* ordered In0.875Al0.125P [No. 160]: MS1 (remark: doubtful: it includes the strain energy of another functional's geometry) formation energy -0.3 eV per atom
* CaCu2Ag2 [No. 139]: WC D(E) averaged from about 0.2 eV below to about 0.2 eV above EF 0.384 states/eV per atom
* Rb2KTlBr4 [P2/m]: HLE16 average ε∞ 2.323, directionally averaged long-wavelength refractive index 1.524
* NbS2F2 [P-1]: DFT (LDA) average electron effective mass 2.06 m0
* Zr3RuPd2Al3 [P-62m]: LAK (remark: doubtful: it includes the strain energy of another functional's geometry) formation energy -0.7 eV per atom
* VRhZn [No. 129], under biaxial strain of -3% in the (001) plane: r²SCAN+D3(BJ)-ATM (remark: doubtful: the average over energy may be far from the value at the Fermi level itself, and can even change the other way) D(E) averaged from about 0.2 eV below to about 0.2 eV above EF 0.628 states/eV per atom
* Ti3AuRh2 [No. 123]: DFT-PBEsol atomic volume 15 A^3/atom
* CrNi5 [No. 216]: DFT-PBEsol (remark: not the ground state) theoretical Eg 0.0 eV
* PtS2Cl2 [No. 12], under uniaxial strain of +0.8% in the [010] direction: vdW-DF-cx lowest optical phonon frequency at Γ (imaginary shown as negative) 105.6 cm^-1
* K2TeI6 [No. 225]: EV93 (remark: doubtful) harmonic average of the effective mass of holes over crystal directions 1.582 m0
* ZrNbAl4 [No. 216], under biaxial strain of +0.5% in the (001) plane: PET-OMat-S (machine-learned potential) strain energy Es 0.676 meV per atom, mean biaxial stress (tension positive) 1.297 GPa
* NaAgGa2Te4 [No. 82], under biaxial strain of -2.25% in the (001) plane: HSEsol (remark: without LO-TO splitting) highest phonon wavenumber at q = 0 (without LO–TO splitting) 213 cm^-1